When MnFeGa2 in P4/mmm is calculated with r²SCAN, the K_0 is 122 GPa.
When a ThCo2Ni3(1 3 0) slab in Cmmm is calculated with r²SCAN, the work function φ is 3.83 eV.
When RbZnSn3 in Cmcm is calculated with r²SCAN, the shear elastic modulus is 18 GPa and the modulus of elasticity in tension is 46 GPa.
We ran r²SCAN on Nb3Fe8Al in P3m1 and found that its atomic volume is 13.4 Å3/atom.